Computed values

orthorhombic La<sub>3</sub>BSe<sub>6</sub> (space group Cmc2<sub>1</sub>, orthorhombic) was studied in r2SCAN+rVV10, where its effective hole mass along the crystallographic c axis equals 0.46 m0, its hole mass along the b-axis equals 3.6 m0 and its m<sub>h</sub>* along a equals 3.8 m0. Re2PCl13 (space group P21/m) was studied in r2SCAN+rVV10, where its hole mass along the b-axis equals 6.8 m0 and its m<sub>h</sub>* along a equals 12 m0. rhombohedral KPd<sub>2</sub>P<sub>3</sub>O<sub>12</sub> (space group R-3, rhombohedral) was studied in r²SCAN, where its m* of holes parallel to the (001) plane equals 5.5 m0 and its effective hole mass along the crystallographic c axis equals 7.4 m0. Ba2MgAl2As4 (space group C2/m) was studied in r2SCAN+rVV10, where its m<sub>h</sub>* (3° from c) equals 0.22 m0, its valence-band hole effective mass at an angle of 3° to the reciprocal axis a* equals 3.5 m0 and its hole mass along the b-axis equals 4.7 m0. Within r²SCAN, double perovskite TaGaCa<sub>2</sub>O<sub>6</sub> is found to have a valence-band hole effective mass at an angle of 13° to the reciprocal axis a* of 4.6 m0, a hole mass along the b-axis of 4.6 m0 and a m<sub>h</sub>* (13° from c) of 5.2 m0. Within r2SCAN+rVV10, Ba8Sb4H2O (space group I4/mmm) is found to have a m* of holes parallel to the (001) plane of 0.31 m0 and an effective hole mass along the crystallographic c axis of 8.7 m0. LiPbI3 (space group P21/m) was studied in r2SCAN+rVV10, where its hole mass along the b-axis equals 1.1 m0, its hole effective mass along [10−1] equals 1.5 m0 and its hole effective mass at 21° from [101] equals 1.7 m0. orthorhombic Ga<sub>4</sub>SrRaO<sub>8</sub> (space group Imm2, orthorhombic) was studied in r²SCAN, where its m<sub>h</sub>* along a equals 2.5 m0, its effective hole mass along the crystallographic c axis equals 6.3 m0 and its hole mass along the b-axis equals 8.3 m0. Within r2SCAN+U, orthorhombic TaCoSr<sub>3</sub>O<sub>7</sub> (space group Aea2, orthorhombic) is found to have a m<sub>h</sub>* along a of 0.62 m0 and a hole mass along the b-axis of 0.63 m0. Within r²SCAN, monoclinic Pm<sub>2</sub>LaRb<sub>3</sub>O<sub>6</sub> (space group C2/m, monoclinic) is found to have a m<sub>h</sub> at 17° to [100] of 2.5 m0, a hole mass along the b-axis of 4.3 m0 and an effective hole mass along a direction tilted 17° from the normal to the a–b plane of 12 m0. monoclinic PuSrO<sub>2</sub>I (space group P2<sub>1</sub>/m, monoclinic) was studied in r2SCAN+rVV10, where its hole mass along the b-axis equals 29 m0. Within r2SCAN+U+rVV10, rhombohedral MnCa<sub>3</sub>I<sub>8</sub> (space group R-3m, rhombohedral) is found to have a m* of holes parallel to the (001) plane of 1.9 m0 and an effective hole mass along the crystallographic c axis of 1.3 m0. Within r²SCAN, monoclinic Mg<sub>2</sub>BaSi<sub>2</sub>O<sub>7</sub> (space group C2/c, monoclinic) is found to have a m<sub>h</sub>* (5° from c) of 7.7 m0 and a valence-band hole effective mass at an angle of 5° to the reciprocal axis a* of 11 m0. Within r2SCAN+rVV10, orthorhombic TaLi<sub>2</sub>CsSe<sub>4</sub> (space group Ama2, orthorhombic) is found to have a hole mass along the b-axis of 1.1 m0, a m<sub>h</sub>* along a of 1.1 m0 and an effective hole mass along the crystallographic c axis of 2.0 m0. monoclinic Bi<sub>2</sub>KRbS<sub>4</sub> (space group C2, monoclinic) was studied in r2SCAN+rVV10, where its m<sub>h</sub> at 20° to [100] equals 1.3 m0, its hole mass along the b-axis equals 1.9 m0 and its effective hole mass along a direction tilted 20° from the normal to the a–b plane equals 5.2 m0. Within r2SCAN+rVV10, Fr2TeBr4Cl2 (space group I4/mmm) is found to have a m* of holes parallel to the (001) plane of 1.0 m0 and an effective hole mass along the crystallographic c axis of 28 m0. trigonal PtNa<sub>2</sub>TeO<sub>6</sub> (space group P-31c, trigonal) was studied in r²SCAN, where its m* of holes parallel to the (001) plane equals 9.6 m0 and its effective hole mass along the crystallographic c axis equals 34 m0. Within r²SCAN, PbVOF5 (space group Pbcm) is found to have an effective hole mass along the crystallographic c axis of 0.41 m0, a hole mass along the b-axis of 3.7 m0 and a m<sub>h</sub>* along a of 7.5 m0. Within r2SCAN+U, rhombohedral MoUCa<sub>2</sub>O<sub>6</sub> (space group R3, rhombohedral) is found to have a m* of holes parallel to the (001) plane of 3.6 m0 and an effective hole mass along the crystallographic c axis of 3.9 m0. orthorhombic Y<sub>2</sub>NaRbF<sub>8</sub> (space group Pmmm, orthorhombic) was studied in r²SCAN, where its m<sub>h</sub>* along a equals 2.5 m0 and its effective hole mass along the crystallographic c axis equals 2.5 m0. V3AsTe3 (space group P63/m) was studied in r²SCAN, where its m* of holes parallel to the (001) plane equals 1.1 m0 and its effective hole mass along the crystallographic c axis equals 1.6 m0. Within r2SCAN+rVV10, triclinic C<sub>9</sub>H<sub>8</sub>N<sub>2</sub>O<sub>6</sub> (space group P-1, triclinic) is found to have a m<sub>h</sub>* (10° from c) of 4.3 m0 and a hole effective mass at 14° from [110] of 7.4 m0. Ca3Ga2N4 (space group C2/m) was studied in r²SCAN, where its hole mass along the b-axis equals 0.43 m0, its m<sub>h</sub> at 3° to [100] equals 1.7 m0 and its effective hole mass along a direction tilted 3° from the normal to the a–b plane equals 23 m0. Within r2SCAN+rVV10, triclinic C<sub>13</sub>H<sub>14</sub>O<sub>6</sub> (space group P-1, triclinic) is found to have a m<sub>h</sub>* along a of 3.2 m0 and an effective hole mass along a direction tilted 2° from the normal to the a–b plane of 46 m0.